Simulation summary

When cubic MoTiNb2 (F-43m, no. 216) is calculated with PET-OMAD-S (machine-learned potential), the volume is 16 Å³/atom. When orthorhombic FeTa5 (Cmmm, no. 65) is calculated with r2SCAN (remark: without LO-TO splitting), the highest zone-center phonon is 201 cm-1. When orthorhombic SrO3 (Aea2, no. 41) is calculated with WC, the hole mass (harmonic mean over directions) is 2.091 m_e, the shear modulus (Hill average) is 16.87 GPa, the Young's modulus (Hill average) is 46.45 GPa, the Poisson's ratio (Hill average) is 0.377 and the longitudinal speed of sound in a polycrystal is 4.642 km/s. We ran PBEsol on cubic Sc3LaS4 (Pm-3m, no. 221) (+0.75% biaxial strain in the (001) plane) and found that its density of states within about 0.2 eV of the Fermi level is 0.567 states/eV per atom, its energy relative to the unstrained cell is 1.776 meV/atom and its mean in-plane stress, positive in tension is 1.881 GPa. We ran HSE06 on KLaGeF6 (P3) and found that its elastic constant C13 is 18.64 GPa, its elastic constant C33 is 100.3 GPa, its elastic constant C44 is 17.75 GPa, its Poisson's ratio (Hill average) is 0.261, its longitudinal speed of sound in a polycrystal is 3.946 km/s and its transverse speed of sound in a polycrystal is 2.243 km/s. We ran r2SCAN on orthorhombic strontium zinc oxide (Pnma, no. 62) (at 12 GPa) (remark: without LO-TO splitting) and found that its highest zone-center phonon is 631 cm-1. When tetragonal ordered Mg0.25Zn0.75O (P-4m2, no. 115) is calculated with LDA, the volume is 11 Å³/atom. When tetragonal Nb4CN (I-4m2, no. 119) is calculated with r2SCAN, the resistivity times mean free path, ρλ (along c) is 25.38 10⁻¹⁶ Ω m². We ran BEEF-vdW on monoclinic AuAg2Na3Cl6 (C2/m, no. 12) (remark: doubtful) and found that its hole mass (harmonic mean over directions) is 2.554 m_e. We ran PBEsol on rhombohedral GaKC2O6 (R-3, no. 148) and found that its shear modulus (Hill average) is 32.36 GPa, its Young's modulus (Hill average) is 82.71 GPa, its elastic constant C11 is 163.8 GPa, its elastic constant C12 is 43.00 GPa and its elastic constant C13 is 37.15 GPa. We ran LDA on tetragonal HfCa2S4 (I4/mmm, no. 139) and found that its volume is 23 Å³/atom. When TaVN2 (Pmma) is calculated with PBEsol, the volume is 10 Å³/atom. When CsNaMg2As2 (P4mm) is calculated with PBEsol, the elastic constant C13 is 12.04 GPa, the elastic constant C33 is 24.96 GPa, the elastic constant C44 is 5.41 GPa, the Poisson's ratio (Hill average) is 0.269, the longitudinal speed of sound in a polycrystal is 3.286 km/s and the transverse speed of sound in a polycrystal is 1.847 km/s. We ran PBEsol on trigonal RhNaS2 (P-3m1, no. 164) (-1% uniaxial strain along [11-20]) (remark: doubtful) and found that its mean electronic relative permittivity is 11.48 and its long-wavelength refractive index (mean over directions) is 3.388. We ran LDA (VWN) on trigonal NbTaV (P3m1, no. 156) (on the lattice of TiTaNb) and found that its density of states within about 0.2 eV of the Fermi level is 1.665 states/eV per atom and its mean Fermi velocity is 2.882 10⁵ m/s. We ran r2SCAN+D3(BJ)-ATM on tetragonal KNa2PO4 (I-42m, no. 121) and found that its electron effective mass is 0.50 m_e. When monoclinic SnBr2I2 (C2/c, no. 15) is calculated with rVV10, the shear modulus (Hill average) is 5.23 GPa, the Young's modulus (Hill average) is 13.51 GPa and the Poisson's ratio (Hill average) is 0.292. When rhombohedral PbBrI (R-3m, no. 166) is calculated with LDA, the lowest optical phonon at the zone centre (negative if imaginary) is 18.38 cm⁻¹. When hexagonal Na2Cs4PAs (P-6m2, no. 187) is calculated with r2SCAN+SOC, the volume is 40 Å³/atom. We ran HSE06+D3(BJ) on HfSn2S5Se (P3m1) and found that its calculated smallest direct gap is 1.989 eV and its hole mass (harmonic mean over directions) is 0.578 m_e. We ran PBEsol on rhombohedral Cu3CoMg2 (R-3m, no. 166) and found that its elastic constant C33 is 197.7 GPa, its elastic constant C44 is 43.30 GPa, its highest zone-centre vibration of the computed cell is 327.9 cm⁻¹, its Poisson's ratio (Hill average) is 0.306, its longitudinal speed of sound in a polycrystal is 5.505 km/s and its transverse speed of sound in a polycrystal is 2.911 km/s. We ran r2SCAN on orthorhombic CuNiCoTa (Pmmm, no. 47) and found that its formation energy is 0.0 eV/atom. When HfGe2 (Cmcm) (-3% biaxial strain in the (010) plane) is calculated with r2SCAN (remark: without LO-TO splitting), the highest zone-center phonon is 266 cm-1. When tetragonal Li2RbCsS2 (P4mm, no. 99) is calculated with PBEsol+D4 (remark: without LO-TO splitting), the highest zone-center phonon is 394 cm-1.